DFT results

Si(111) with each top Si singly capped by OH, 0.9 OH per nm² of which are replaced by Cl, removal of one surface atom as SiCl(g), A = 1.15 nm² per surface cell
functional: rev-vdW-DF2//r2SCAN+rVV10
remark: not checked against measurements; an upper bound
lowest-energy removal cost among the sites examined, any ligands taken off the surface: 5.70 eV